Computed values

hydroxyl-covered monoclinic HfO$_{2}$($\bar{1}$11) with OH densities of 2.3 nm⁻² (terminal) and 2.3 nm⁻² (bridging), O atom (in C3H8AlO2; bonded to H and Al) of the adsorbed product of the step O-AlMe(OiPr)* + H2O → O-Al(OH)(OiPr)* + CH4 (earlier: AlMe2(OiPr) monomer binds at O-H and loses Me as CH4), coverage 0.76 per nm²
functional: r²SCAN ΔSCF on r²SCAN+rVV10 geometries
remark: its lab check passed, but had no case like this; the product may have lower forms
core-level O 1s binding energy (from the vacuum level of the adsorbate-free surface, calibrated to one measured line): 536.96 eV
core-level O 1s binding-energy shift (relative to the substrate's own line): 1.76 eV
initial-state part of the O 1s shift (relative to the substrate's own line): -0.40 eV
final-state (screening) part of the O 1s shift (relative to the substrate's own line): 2.16 eV

bare non-crystalline Al$_{2}$O$_{3}$, surface O atom (bonded to 2 Al, and to W of the adsorbate; 0.1 Å above the adsorbate-free surface's top heavy atom) beside reacted WF6 (split into F5W (on Al and O) and F (on Al)), coverage 0.90 per nm²
functional: PBEsol ΔSCF on r²SCAN+rVV10 geometries
remark: its lab check passed, but had no case like this; one small patch, and a learned potential made the glass; other products may be lower
core-level O 1s binding energy (from the vacuum level of the adsorbate-free surface, calibrated to one measured line): 537.66 eV
core-level O 1s binding-energy shift (relative to the substrate's own line): 0.77 eV

clean (110) surface of molybdenum, O atom (bonded to C and Hf) of intact adsorbed Hf(OiPr)4, coverage 0.65 per nm²
functional: PBEsol ΔSCF on r²SCAN+rVV10 geometries
remark: its lab check passed, but had no case like this; a charge-transfer final state, so the main line may lie higher
core-level O 1s binding energy (from the Fermi level, calibrated to one measured line): 531.46 eV

amorphous SiO$_{2}$ sandwiched between Mo(110) electrodes with 1.8 additional O atoms/nm², O atom (bonded to 2 Si at 1.65 Å with an angle of 123°; 2.9 Å from the defect's centre; 3.3 Å into the amorphous SiO2 from the electrode's outer plane) at C on O's site (1.4 Å outside the electrode's outer plane) in a stack
functional: PBEsol ΔSCF on r²SCAN geometries
remark: atoms' shifts narrowly missed their lab check; one small model of the interface; the stack has a lower, rebuilt form; the oxide's binding energies are probably too high
core-level O 1s binding energy (from the Fermi level, calibrated to one measured line): 531.66 eV

Si(100)-(2×1) with the dangling bond of every dimer atom saturated by one H, O atom (in C6H14O3V; bonded to C and V; one of 2 alike) of the adsorbed product of the step Si-H* + VO(OiPr)3 → Si-VO(OiPr)2* + iPrOH, coverage 0.85 per nm²
functional: HSE06 ΔSCF on r²SCAN+rVV10 geometries
remark: its lab check passed, but had no case like this; the product may have lower forms; less sure, as electrons probably drifted into a level that the hole pulls down
core-level O 1s binding energy (from the vacuum level of the adsorbate-free surface, calibrated to one measured line): 536.14 eV

(101) surface of α-cristobalite SiO$_{2}$ with a single-silanol density of 4.9 nm⁻², surface O atom (bonded to H and Si, and to Hf of the adsorbate; level with the adsorbate-free surface's top heavy atom) beside the adsorbed product of the step O-Hf(NEtMe)3* + AcOH → O-Hf(NEtMe)2(OAc)* + HNEtMe (earlier: Hf(NEtMe)4 binds at O-H and loses NEtMe as HNEtMe), coverage 0.61 per nm²
functional: PBEsol ΔSCF on r²SCAN+rVV10 geometries
remark: its lab check passed, but had no case like this; the product may have lower forms
core-level O 1s binding energy (from the vacuum level of the adsorbate-free surface, calibrated to one measured line): 538.73 eV
core-level O 1s binding-energy shift (relative to the substrate's own line): 0.78 eV

hydroxylated monoclinic ZrO$_{2}$($\bar{1}$11) surface (4.5 bridging OH/nm²), surface O atom (bonded to H and Zr; accepting an H bond from N; 0.4 Å above the adsorbate-free surface's top heavy atom) beside intact adsorbed BuNH2, coverage 0.75 per nm²
functional: HSE06 ΔSCF on r²SCAN+rVV10 geometries
remark: its lab check passed, but had no case like this; a bond of the surface opens
core-level O 1s binding energy (from the vacuum level of the adsorbate-free surface, calibrated to one measured line): 535.51 eV
core-level O 1s binding-energy shift (relative to the substrate's own line): 0.88 eV

clean (111) surface of rhodium, O atom (in Cl2OW; bonded to W, and to Rh of the surface) of reacted WOCl4 (split into Cl2OW (on Rh) and 2 × Cl (on Rh)), coverage 1.01 per nm²
functional: r²SCAN ΔSCF on r²SCAN+rVV10 geometries
remark: its lab check passed, but had no case like this; other products may be lower
core-level O 1s binding energy (from the Fermi level, calibrated to one measured line): 530.30 eV

hydroxylated bixbyite In2O3(111), with 3.4 bridging OH per nm², surface O atom (bonded to In, and to Sn of the adsorbate; accepting an H bond from O; 0.7 Å above the adsorbate-free surface's top heavy atom) beside the adsorbed product of the step O-Sn(NMe2)3* + H2O → O-Sn(NMe2)2(OH)* + HNMe2 (earlier: Sn(NMe2)4 binds at O-H and loses NMe2 as HNMe2), coverage 0.56 per nm²
functional: PBEsol ΔSCF on r²SCAN+rVV10 geometries
remark: its lab check passed, but had no case like this; the product may have lower forms
core-level O 1s binding energy (from the vacuum level of the adsorbate-free surface, calibrated to one measured line): 533.89 eV
core-level O 1s binding-energy shift (relative to the substrate's own line): -0.16 eV

amorphous InGaZnO$_{4}$ surface at a coverage of 6.9 OH per nm², surface O atom (bonded to Ga and 2 Zn; 2.8 Å below the adsorbate-free surface's top heavy atom) beside intact adsorbed (3-dimethylaminopropyl)dimethylindium, coverage 0.86 per nm²
functional: PBEsol ΔSCF on r²SCAN+rVV10 geometries
remark: its lab check passed, but had no case like this; one small patch, and a learned potential made the glass; the surface is metastable, as it has a lower form; partly dissociated, with a bond stretched by over 18%; a bond of the surface opens
core-level O 1s binding energy (from the vacuum level of the adsorbate-free surface, calibrated to one measured line): 534.97 eV
core-level O 1s binding-energy shift (relative to the substrate's own line): 0.32 eV

amorphous Al$_{2}$O$_{3}$ sandwiched between Mo(110) electrodes with 6.2 additional O atoms/nm², O atom (bonded to 3 Al at 1.76 to 1.94 Å; 2.7 Å from the defect's centre; 3.6 Å into the amorphous Al2O3 from the electrode's outer plane) at interstitial Cl (2.2 Å into the amorphous Al2O3 from the electrode's outer plane) in a stack
functional: r²SCAN ΔSCF
remark: atoms' shifts narrowly missed their lab check; one small model of the interface; the stack has a lower, rebuilt form; includes a wider rearrangement of the stack; the oxide's binding energies are probably too high
core-level O 1s binding energy (from the Fermi level, calibrated to one measured line): 531.38 eV

hydroxylated anatase TiO2(001), with 4.7 terminal OH per nm², surface O atom (bonded to H and Ti, and to Zr of the adsorbate; donating an H bond to O; 0.1 Å below the adsorbate-free surface's top heavy atom) beside reacted Zr(NMe2)4 (turned into C8H26N4Zr (with H2 from the slab, on O)), coverage 0.78 per nm²
functional: r²SCAN ΔSCF on r²SCAN+rVV10 geometries
remark: its lab check passed, but had no case like this; the real surface's full reconstruction is left out; other products may be lower
core-level O 1s binding energy (from the vacuum level of the adsorbate-free surface, calibrated to one measured line): 536.98 eV
core-level O 1s binding-energy shift (relative to the substrate's own line): 1.33 eV
initial-state part of the O 1s shift (relative to the substrate's own line): 0.28 eV
final-state (screening) part of the O 1s shift (relative to the substrate's own line): 1.05 eV

GaN(10-10), with one F on each top Ga and one H on each top N, O atom (in Cl2MoO2; bonded to Mo) of reacted MoO2Cl2 (turned into Cl2FMoO2 (with F from the slab, on F and Ga)), coverage 1.01 per nm²
functional: PBEsol ΔSCF on r²SCAN+rVV10 geometries
remark: its lab check passed, but had no case like this; other products may be lower
core-level O 1s binding energy (from the vacuum level of the adsorbate-free surface, calibrated to one measured line): 537.52 eV

clean (111) surface of copper, O atom (bonded to C; O-C 1.16 Å; one of 3 alike) of intact adsorbed Ni(CO)4, coverage 1.14 per nm²
functional: PBEsol ΔSCF on r²SCAN+rVV10 geometries
remark: its lab check passed, but had no case like this
core-level O 1s binding energy (from the Fermi level, calibrated to one measured line): 531.90 eV

AlN(0001), with OH on three in four of the top Al atoms and H2O on the rest, surface O atom (bonded to H and Al; accepting an H bond from O; level with the adsorbate-free surface's top heavy atom) beside reacted acetic acid (split into C2H3O2 (on Al) and H (on O)), coverage 1.00 per nm²
functional: r²SCAN ΔSCF on r²SCAN+rVV10 geometries
remark: its lab check passed, but had no case like this; the slab has an unscreened polarization field; the surface is metastable, as it has a lower form; the slab's own field lowers the top's lines by roughly 0.55 eV against the substrate's; other products may be lower
core-level O 1s binding energy (from the vacuum level of the adsorbate-free surface, calibrated to one measured line): 536.19 eV

Si$_{3}$N$_{4}$(0001) (β phase, OH: 6.0 nm⁻², NH: 6.0 nm⁻²), surface O atom (bonded to H and Si, and to Al of the adsorbate; donating an H bond to N; 0.1 Å below the adsorbate-free surface's top heavy atom) beside intact adsorbed AlEt3, coverage 0.67 per nm²
functional: HSE06 ΔSCF on r²SCAN+rVV10 geometries
remark: its lab check passed, but had no case like this; the surface is metastable, as it has a lower form
core-level O 1s binding energy (from the vacuum level of the adsorbate-free surface, calibrated to one measured line): 538.34 eV